DFT results

Formula & Case & Method & Remark & Result \\
\hline
bare Ru(0001) & reaction HfCp(OMe)3 → Hf(C5H5)(OMe)2* + OMe* (HfCp(OMe)3 = (cyclopentadienyl)trimethoxohafnium) at a full inhibitor layer of butanethiol (bound by BuSH → C4H9S* + ½ H2; 5.7 per nm²), less one molecule per cell,, 1.57 nm² cell & rev-vdW-DF2//r2SCAN+rVV10 & not checked against measurements; from a constrained structure, not a true saddle & transition-state energy (relative to the separated reactants) 3.17 eV; activation barrier (from the adsorbed state) 3.71 eV; shift of the transition-state energy by the inhibitor (inhibited less uninhibited surface, each at its best site) 5.02 eV \\
amorphous SiO2 film surface with an areal OH density of 4.1/nm² & reaction [C4H12NSi]* + Ru(acac)2(CO)2 → [C4H12NSi]Ru(acac)2(CO)* + CO (Ru(acac)2(CO)2 = bis(acetylacetonato)dicarbonylruthenium) at a full inhibitor layer of bis(dimethylamino)dimethylsilane (bound by SiMe2(NMe2)2 + H* → SiC4H12N* + C2H7N; 2.1 per nm²), 1.45 nm² supercell & ωB97M-V//r2SCAN+rVV10 & not checked against measurements; one patch of a glass that a learned potential made; the slab has a lower form & transition-state energy (relative to the separated reactants) 0.99 eV; activation barrier (from the adsorbed state) 1.86 eV; reaction energy (from the separated reactants to the adsorbed products) -0.31 eV; reaction energy (from the separated reactants to the separated products) -0.11 eV \\